Relaxed structures from a DFT study of the aqueous oxidation of the Ge-Si bond of Ge(SiH3)(OH)2-SiH3 (a cluster model of SiGe) by HO2⁻; 6 further explicit waters, multistep oxidation

They can include metastable forms and fragments. Learned potentials proposed many of the starting structures.

A reactant or product on its own (13 H and 8 O atoms, charge -1, singlet), relaxed in B3LYP-D4 in a continuum of water:
21
pbc="F F F"
O 1.615 -1.563 0.597
O -0.829 -2.056 1.839
O 0.183 -0.915 -1.73
O -1.732 -0.502 -0.05
O 1.705 1.191 1.126
O 1.234 1.624 -1.644
O -1.058 2.577 -0.488
O -1.011 1.766 0.71
H 0.823 -1.801 1.134
H 1.24 -1.442 -0.304
H -0.94 -1.588 2.68
H -1.26 -1.459 1.141
H -0.652 -0.791 -1.151
H -0.072 -1.478 -2.475
H -2.66 -0.563 -0.317
H -0.233 2.301 -0.972
H 1.729 0.212 1.008
H 0.746 1.412 1.089
H 0.895 0.713 -1.819
H 1.647 1.539 -0.757
H -1.372 0.821 0.383
